Computed values

formula & symmetry & system & functional & energy of formation [eV] \\
\hline
IrCu & No. 166 & neutral Ir vacancy (V$_{\mathrm{Ir}}$), 32-atom supercell, Cu-rich conditions & PET-OMat-S (machine-learned potential) & 1.88 \\